When ordered Sn0.125Ge0.875 (space group No. 121) is calculated with HSE06 (remark: doubtful: the cell and its end members may not have kept one structure), the mixing energy relative to Sn and Ge in the I41/amd structure is 19.18 meV/atom.